With r²SCAN, we obtain for a (10-10)-oriented surface of LaPdIn (P-62m) (6.6 Å thick film) a surface energy of 1.10 J/m2.
Calculations on a neutral Ni monovacancy (VNi) (site 3 of 4) in Mn2Ni9Sb (P4/mmm) (48-atom supercell, referenced to the pure elements) with PBEsol yield a formation energy of 2.14 eV.
With HSE06, we obtain for Al5As2Sb3 (Cm) a lattice constant a of 13.98 Å, a lattice constant b of 4.225 Å, a lattice constant c of 10.35 Å, a density of 4.055 g/cm³, a mean distance to the nearest neighbour of 2.547 Å and a β of the conventional cell of 119.5 °.
With r²SCAN, we obtain for VAl4O7 (Cmcm) a calculated widest gap near the Fermi level of 3.236 eV and a calculated gap between filled and empty levels of 0.815 eV.
With PBEsol, we obtain for Ba2Pd4AuGe3 (P-4m2) a density of states within about 0.4 eV of the Fermi level of 0.545 states/eV per atom.
Calculations on GdCuGe (P63/mmc) with r²SCAN (remark: without LO-TO splitting) yield a highest zone-center phonon of 235 cm-1.
With HSE06, we obtain for neutral Pt on the Mg site (PtMg) in MgHfPtPd (F-43m) (periodic cell with 32 atoms) a density of states within about 0.4 eV of the Fermi level of 0.447 states/eV per atom.
With optB88-vdW, we obtain for neutral B on the Ga site (BGa) in YRu2Ga2B (P4/mmm) (periodic cell with 24 atoms) a density of states within about 0.4 eV of the Fermi level of 0.349 states/eV per atom.
Calculations on SrZnIn2Sn (I4mm) with HSE12s yield a calculated band gap of 0.00 eV.
Calculations on a (11-20)-oriented surface of SrCuAs (P63/mmc) (6.3 Å thick film) with HSE06 yield a calculated band gap of 0.86 eV.
Calculations on HfZrAuAg (P4mm) with PBEsol yield a formation energy of -0.37 eV/atom.
With LDA, we obtain for a (010)-oriented surface of IrSb2 (P21/c) (9.8 Å thick film) a work function of 4.86 eV.
Calculations on a (001)-oriented surface of TiVO4 (C2/m) (12.3 Å thick film) with AM05 yield a largest spin moment on one atom of 0.898 μB.
Calculations on a neutral Hf monovacancy (VHf) in a sheet of Hf2TiSe2Te4 (27-atom supercell, referenced to the pure elements) with PBEsol yield a formation energy of 4.85 eV.
Calculations on a neutral Te monovacancy (VTe) (site 3 of 3) in WMo2Te6 (P-6m2) (periodic cell with 36 atoms) with HSE06 yield a calculated widest gap near the Fermi level of 0.548 eV and a calculated gap between filled and empty levels of 0.548 eV.
Calculations on substitutional Ni on the Pd site (NiPd) (site 4 of 4) in Pd9CuBi2 (P4/mmm) (1 of 18 replaced) with TM yield a density of states within about 0.4 eV of the Fermi level of 0.655 states/eV per atom, a spin polarisation near the Fermi level of -12.84 %, a net spin moment of the cell of 1.314 μB and a largest spin moment on one atom of 0.583 μB.
Calculations on HfZrPtAu (P4mm) with PET-OMat-S (machine-learned potential) yield a bulk modulus of 131 GPa.
With PBEsol, we obtain for substitutional Sb on the Bi site (SbBi) in La4Bi2AsN2 (C2/m) (1 of 6 replaced) a substitution energy of -0.16 eV.
Calculations on LaSc5Al4 (P4/mmm) with r²SCAN yield a density of states within about 0.4 eV of the Fermi level of 0.626 states/eV per atom.
With PET-OMat-S+D3(BJ) (machine-learned potential), we obtain for Mg substituting for Al (next to 3 As and 1 P) in In3Al3PAs5 (Pm) (1 in 6) a substitution energy of 0.28 eV.
With HSE06, we obtain for a (110)-oriented surface of Zr3Au (P4/mmm) (9.0 Å thick film) a work function of 3.83 eV.
With r²SCAN, we obtain for Ag2AlGaSTe3 (P1) a transverse speed of sound in a polycrystal of 1.836 km/s and an elastic Debye temperature of 202.0 K.
With MACE-MPA-0 (machine-learned potential), we obtain for a neutral Te monovacancy (VTe) (site 1 of 5) in Hg2Zn4SeTe5 (P3m1) (36-atom supercell, referenced to the pure elements) a formation energy of 2.94 eV.
Calculations on Hf3Zr3FeBi2 (P-62m) with r²SCAN yield a formation energy of -0.30 eV/atom.
Calculations on HfZr2TiSe8 (C2/m) with HSE06+D3 yield a calculated band gap of 0.66 eV.
With PBEsol+DMFT, we obtain for a slab model of the (10-10) surface of CoSn (≈10-Å-thick layer) a calculated band gap of 0.00 eV.
Calculations on La3Au2Cu4 (C2/m) with r²SCAN yield a density of states within about 0.4 eV of the Fermi level of 0.657 states/eV per atom.
With LDA, we obtain for a (10-11)-oriented surface of AlB2-type vanadium diboride (3.9 Å thick film) a density of states within about 0.2 eV of the Fermi level of 0.354 states/eV per atom.
Calculations on a (10-10)-oriented surface of Zr3RhPd2Al3 (P-62m) (6.2 Å thick film) with r²SCAN+rVV10 yield a work function of 3.62 eV.
With PBEsol+SOC, we obtain for a (0001)-oriented surface of Pt2Cu (P63/mmc) (6.6 Å thick film) a work function of 5.90 eV.
Calculations on a neutral Y monovacancy (VY) (next to 8 Co, 4 P and 4 Si) in Y2Co4Si3P (P4mm) (40-atom supercell, referenced to the pure elements) with r²SCAN (remark: doubtful) yield a formation energy of 4.64 eV.
Calculations on a neutral Ni-on-Sn antisite in Y6NiSn2 (P-62m) (27-atom cell) with r²SCAN yield a density of states within about 0.4 eV of the Fermi level of 0.730 states/eV per atom, a spin polarisation near the Fermi level of 34.40 % and a largest spin moment on one atom of 0.424 μB.